tetragonal Zn₂Rh₂Mg (space group P4/mbm, tetragonal), (100) surface plane, 10.3 Å thick | DFT (PBEsol) | theoretical band gap: 0.0 eV
tetragonal Rh₄ZrSc₅ (space group P4/mmm, tetragonal) | DFT (PBEsol) | theoretical band gap: 0.0 eV
Pd3TeS2 (space group R32) | DFT-LDA | theoretical band gap: 0.0 eV
monoclinic Ge₃Te₄ (space group C2/m, monoclinic) | HSE03 | theoretical band gap: 0.0 eV
tetragonal GaIn₄P₄As (space group I4̄m2, tetragonal), (100) surface plane, 8.2 Å thick | hybrid DFT (HSE06) | theoretical band gap: 1.8 eV
hexagonal Sn₂Ta (space group P6₄22, hexagonal), (0001) surface plane, 14.8 Å thick | HSEsol+SOC | theoretical band gap: 0.0 eV
rhombohedral GaAcF₆ (space group R3̄m, rhombohedral), (112̄0) surface plane, 7.1 Å thick | hybrid DFT (HSE06) | theoretical band gap: 8.4 eV
orthorhombic In₅Ag (space group Cmmm, orthorhombic), (010) surface plane, 19.6 Å thick | DFT (r2SCAN) | theoretical band gap: 0.0 eV
RhAuGa3 (space group C2/m), (110) surface, 4.4 Å film | hybrid DFT (HSE06) | theoretical band gap: 0.0 eV
hexagonal InCuCa (space group P6̄2m, hexagonal), (101̄0) surface plane, 6.4 Å thick | hybrid DFT (HSE06) | theoretical band gap: 0.0 eV
monoclinic Zr₂YCa₃N₆ (space group C2/m, monoclinic) | DFT (r2SCAN) | theoretical band gap: 0.0 eV
rhombohedral TaSe₂ (space group R3̄m, rhombohedral) | HSEsol | theoretical band gap: 0.0 eV; vs experiment: TaSe2 (2H, P63/mmc): band gap = 0 eV (a metal, no gap)
monoclinic InTlSe (space group C2/m, monoclinic), (100) surface plane, 5.4 Å thick | hybrid DFT (HSE06) | theoretical band gap: 1.4 eV
Na3AuCo4O8 (space group Imm2) | hybrid DFT (HSE06) | theoretical band gap: 2.4 eV
rhombohedral MgPb₂N₆Ge₆O₆ (space group R3̄, rhombohedral) | hybrid DFT (HSE06) | theoretical band gap: 4.1 eV
zinc blende BAs, (110) surface plane, 22.0 Å thick | DFT (PBEsol) | theoretical band gap: 0.2 eV; vs experiment: BAs (cubic, F-43m): band gap = 2.1 eV (single crystal, (110) face, approximate, interior of cleaved surface, p-type, possible tip-induced band bending, scanning tunnelling spectroscopy)